Within CCSD(T)//ωB97X-D3(BJ), the gas-phase dissociative electron attachment e⁻ + SbCl2(NEt2) → SbCl(NEt2) + Cl⁻ (remark: not checked against measurements) is found to have a thermodynamic energy threshold E$_{thr}$ at 0 K of -0.03 eV.

Within LC-ωPBE-D3(BJ)/SMD//B3LYP-D4, the wet-etch step in which aqueous OH⁻ breaks the Si-O bond of the SiO$_{2}$ cluster model Si(OH)F$_{2}$-OSiH$_{3}$ (plus 4 explicit H2O, etchant conc. 1 M, proceeding associatively) (remark: this method missed its lab check) is found to have a Gibbs free energy of the reactant complex relative to the separated reactants at 25 °C of -37.6 kJ/mol, a relative Gibbs energy of TS1 (Si-O bond forming and H transfer, 25 °C, separated reactants taken as zero) of 15.3 kJ/mol, a free energy of intermediate 1 (adduct) at 25 °C with respect to the separated reactants of 13.6 kJ/mol, a relative free energy at 25 °C of the adduct formed as the second intermediate, with the sum of the isolated reactants set to zero of -54.4 kJ/mol, a ΔG(separated reactants → Si-O cleavage TS3) at 25 °C of 12.9 kJ/mol and a free energy of the product complex with respect to the isolated reactants at 25 °C of -27.8 kJ/mol.

Within HSE, P at an interstitial site (P$_{\mathrm{i}}$) in ordered AlSb$_{0.125}$As$_{0.875}$ in F-43m, cubic (alloy with an ordered atomic arrangement) (remark: the guest may have taken a host atom's site) is found to have a closest phosphorus–aluminum distance, charge state +3 of 2.42 Å.

Ag migration by the vacancy mechanism in ZrC in Fm-3m (on C's site, paired with a vacancy of C, rich limits set by the pure elements or spontaneous vacancies, ignoring other compounds) was studied in PBEsol on r2SCAN geometries (remark: the same calculation in r2SCAN missed its lab check; diffusion in real samples may be far faster), where its activation energy of diffusion with equilibrium vacancies, Zr-rich equals 3.11 eV and its activation energy of diffusion with equilibrium vacancies, C-rich equals 4.08 eV.

The band of the Mo-Cl stretch of Cl bonded to Mo (one mode per cell) at the reacting site before the step O-MoCl3(OH)* + H2O → O-MoCl2(OH)2* + HCl (earlier: MoCl5 binds at O-H and loses Cl as HCl, then H2O replaces the grafted group's Cl with OH, releasing HCl) on low-cristobalite SiO$_{2}$(101) (single-silanol coverage: 4.9 nm⁻²) (supercell cross-section 1.6 nm²) was studied in GGA-PBEsol (remark: such values missed their lab check in r2SCAN+rVV10; less sure, as it couples to atoms that were held), where its harmonic normal-mode frequency equals 415 1/cm.

Within RPBE, diffusion of the interstitial O along the coincidence interface of C54 TiSi2(001) with Si-terminated 3C-SiC(111) (surface cells 3:7, twist θ = 10.7°, ε(SiC) = 1.6% and 1%, a < b < c) (remark: the same calculation in r2SCAN missed its lab check; an idealized interface) is found to have a migration barrier along [110] of 1.60 eV, an E$_{a}$ for in-plane migration perpendicular to [110] of 1.60 eV, a lowest activation energy for migration along the boundary minus that in the bulk of 1.25 eV and a migration barrier in the easiest direction minus the bulk's, plus the segregation energy of -1.02 eV.

Within r2SCAN with HSE06 band edges, Au on La's site in rhombohedral LaAlO3 in R-3c (remark: a lower state may be missing; a further charge may be stable) is found to have a most positive thermodynamically stable charge state of 1 e.

Within PBEsol on HSE06 geometries, Al on Mg's site next to interstitial H in MgO in Fm-3m (charge +1, spin 1/2, about Cs symmetry, nucleus: Mg with 1 H at 1.84 Å and 6 O at 2.03 to 2.43 Å, 1.84 Å from the atom with the most spin) (remark: this charge is never the stable one) is found to have a ²⁵Mg nuclear quadrupole coupling constant of 3.60 MHz and an integrated spin magnetization in the atom's Voronoi volume of 0.005 electrons.

An O atom (bonded to 2 Ga and 1 Zn; 3.78 Å from the defect) at an O vacancy (charge +2; the missing O was bonded to 3 Ga; nearest metals Ga at 2.0 Å, Ga at 2.1 Å, Ga at 2.7 Å, Ga at 2.9 Å and Ga at 3.3 Å) in gallium zinc oxide (amorphous, 5 Ga per 1 Zn) was studied in r²SCAN (remark: such values missed their lab check; a learned potential made the glass; includes a lasting rearrangement of the glass), where its NQCC C_Q for ¹⁷O equals 5.63 MHz and its quadrupole asymmetry parameter η equals 0.21.

Within PBEsol on rescaled r2SCAN geometries, the F(off-centre, vacant Ru site)–S(Ru site) pair in Ru in P6$_{3}$/mmc, hexagonal (96-site cell, d$_{pair}$ = 2.59 Å, site-to-site distance 2.71 Å, no host neighbors in common, CN(F–Ru) = 3) (remark: the same calculation in r2SCAN missed its lab check on indium's pairs in Cu and Ag; may include binding to the vacancy beside F; the interaction reaches far, so further shells and periodic images may matter) is found to have an E$_{bind}$ (> 0 attractive, < 0 repulsive) of 1.028 eV.

the Sn-O bond-breaking step in wet etching of SnO$_{2}$ (modeled by the Sn(OH)$_{3}$-OSn(OH)$_{3}$ cluster) by liquid water (hydrolysis in pure water, 4 additional explicit water molecules) was studied in ωB97M-V/SMD//B3LYP-D4 (remark: this method missed its lab check; includes the metal's uptake of water; the metal may hold too few waters; forms with a further bridge, which can be much lower, were left out), where its Gibbs free energy of the reactant complex relative to the separated reactants at 25 °C equals -104.8 kJ/mol, its ΔG$_{TS}$ (relative to separated reactants, Sn-O breaking, H transfer, T = 25 °C) equals -60.6 kJ/mol and its free energy of the product complex with respect to the isolated reactants at 25 °C equals -79.1 kJ/mol.

Within RPBE on rescaled r2SCAN geometries, a self-supporting film (orientation (110), thickness 1.7 nm) of AuAl$_{2}$ intermetallic in Fm-3m, cubic (8-layer slab) is found to have a DOS at E$_{F}$ of 0.348 states/(eV atom).

A Zn atom (bonded to 4 O; 3.18 Å from the defect) at an O vacancy with one H 2.8 Å away (charge -1; as H on metal; the missing O was bonded to 1 Ga and 2 Zn; the metals nearest to the vacant site are Zn at 1.5 Å, Ga at 1.6 Å, Zn at 1.9 Å, Zn at 3.2 Å and Zn at 3.5 Å) in gallium zinc oxide (amorphous, 1 Ga per 5 Zn) was studied in r²SCAN (remark: not checked against measurements; a learned potential made the glass; metals trap two of the electrons, and in HSE06 such forms are almost never as stable as charge +1; without the cell's charged background, about 0.2 eV higher per unit of positive charge; with the core hole its sign may differ), where its Zn 1s binding energy shift in the initial-state approximation, relative to the Zn mean in the pristine film equals 0.02 eV and its ΔE$_{B}$(Zn 1s, initial state) with respect to the same site in the defect-free cell equals -0.13 eV.

the aqueous oxidation of the Si-Si bond of Si(SiH3)F2-SiH3 (a cluster model of silicon) by HO2⁻ (1 further explicit water, etchant at 1 mol/L, multistep oxidation) was studied in PBE0-D3(BJ)/SMD//B3LYP-D4 (remark: this method missed its lab check; with so few waters the separated reactants lie too high, so the etchant seems too reactive), where its Gibbs energy of the fourth transition state relative to the separated reactants (2 Si-O bonds form, Si-Si breaks, O-O breaks and H transfer, 25 °C) equals -40.1 kJ/mol and its free energy of the product complex with respect to the isolated reactants at 25 °C equals -581.4 kJ/mol.

a single Fe adatom at a triangular-microfacet step edge (B step) on the (111) face of Ag was studied in transition-state theory on RPBE with r2SCAN+rVV10's prefactor (remark: the same calculation in r2SCAN+rVV10 missed its lab check on barriers; only a scale, as the barrier is under 3 kT), where its Γ$_{hop}$ per path on the terrace at 25 °C equals 2.1e+11 s⁻¹, its Γ$_{hop}$ per path on the terrace at 100 °C equals 3.4e+11 s⁻¹, its Γ$_{hop}$ per path on the terrace at 250 °C equals 5.7e+11 s⁻¹ and its Γ$_{hop}$ per path on the terrace at 400 °C equals 7.6e+11 s⁻¹.

W at an interstitial site (W$_{\mathrm{i}}$) in cubic GaAs (charge +1, spin 1/2, about C3v symmetry, nucleus: Ga with 4 As at 2.44 to 2.46 Å, 4.73 Å from the atom with the most spin, mean of 3 alike) was studied in PBEsol on HSE06 geometries, where its integrated spin magnetization in the atom's Voronoi volume equals 0.005 electrons.

Within rev-vdW-DF2, H occupying a subsurface interstitial site under ferromagnetic Ni(111) (H coverage 14.7 atoms/nm² (7 per cell), most weakly bound atom at its most stable site 2.15–4.3 Å below the surface, the rest staying adsorbed) (remark: this method missed its lab check on pure metals) is found to have a ΔE vs. H(ads) of 0.61 eV.

The reaction Na-O + HF → Na-F + H-O of one molecule with one Na-O bond in Na$_{2}$Si$_{2}$O$_{5}$ (amorphous) (one 2.23-Å bond chosen as typical, the Na under attack bonded to 5 O, the departing O to 1 Si and 3 Na at 97°, 97° and 134° to that bond, before the molecule approaches) was studied in r2SCAN+rVV10 (remark: a learned potential made the glass), where its Bader atomic charge Q of the attacked sodium centre equals 0.88 e and its Bader effective charge of the departing O atom equals -1.62 e.

Within HSE06 on r2SCAN geometries, a Zn atom (bonded to 4 O; 3.46 Å from the defect) at interstitial H (charge +1; as a hydroxyl; nearest metals Zn at 2.2 Å, Zn at 2.4 Å, Zn at 2.4 Å, Zn at 2.5 Å and Zn at 3.2 Å) in amorphous In-Ga-Zn oxide (In:Ga:Zn = 2:1:3) (remark: such values missed their lab check; a learned potential made the glass; includes a lasting rearrangement of the glass) is found to have a nuclear quadrupole coupling constant C_Q of ⁶⁷Zn of -14.8 MHz.

hafnium boride (HfB$_{2}$) in P6/mmm, hexagonal (AlB$_{2}$-type crystal, [10-10] tensile test, cell otherwise free to relax) was studied in RPBE (remark: not checked against measurements), where its engineering tensile strain at peak stress equals 11.2 %.

Within PBEsol with a finer k-mesh on r2SCAN+rVV10 geometries, a wurtzite AlN(0001) capacitor with shorted RhAl(110) electrodes (8 cation planes thick, CsCl-type RhAl strained to fit the film, abrupt single-domain model, polarized from bottom to top, with one N vacancy in the outermost layer at the bottom interface, one per 83 Å², neutral cell) (remark: not checked against measurements; the electrode is strained by up to 6.4%; an electrode reconstructed) is found to have a formation energy of a vacancy with respect to N$_{2}$ at 0 K, without correction of 2.18 eV.

The etch step (*N)2(*NH)SiH + H2O(g) → (*N)2(*NH)Si(OH) + H2(g) (H2O replacing H) on β-Si$_{3}$N$_{4}$ (0001) slab, Si-H coverage 6.0 nm⁻² and NH coverage 6.0 nm⁻² (supercell cross-section 1.50 nm²) was studied in RPBE//r2SCAN+rVV10 (remark: r2SCAN+rVV10 missed its lab check on barriers), where its activation barrier relative to the adsorbed reactants equals 1.84 eV, its relative TS energy (separated reactants = 0) equals 1.88 eV, its reverse activation barrier with respect to the adsorbed final state equals 2.59 eV and its overall activation barrier including desorption (largest uphill energy difference from any state to a later one) equals 1.88 eV.

An O atom (neighbours Ga at 1.84 Å (which has 4 O), In at 2.09 Å (5 O), In at 2.30 Å (6 O)) in amorphous In-Ga oxide (In:Ga = 3:1) (defect-free, quenched sample 8, 1 eV broadening, energy scale calibrated to ZnO's measured peak) was studied in r2SCAN with a full core hole (remark: such values missed their lab check; a learned potential made the glass), where its rising-edge energy at 0.25 Mb in the O K-edge absorption spectrum equals 531.51 eV, its O K-edge absorption centroid position in the 528–548 eV window equals 538.49 eV, its location of the 1st of 3 maxima in the O K-edge absorption cross-section equals 533.4 eV, its O K-edge absorption peak energy (2nd of 3 peaks) equals 537.0 eV and its O K-edge XANES peak position (peak 3 of 3) equals 539.8 eV.

Within HSE06 on r2SCAN geometries, an O atom (bonded to 2 In and 1 Ga; 3.11 Å from the defect) at an O vacancy holding one H (charge +1; as H on metal; the missing O was bonded to 3 In and 1 Ga; nearest metals Ga at 1.8 Å, In at 2.2 Å, In at 2.5 Å, In at 2.8 Å and In at 3.6 Å) in amorphous In-Ga-Zn-O (In:Ga:Zn = 10:1:1) (remark: such values missed their lab check; a learned potential made the glass; the structure isn't a minimum in HSE06) is found to have a NQCC C_Q for ¹⁷O of 5.09 MHz.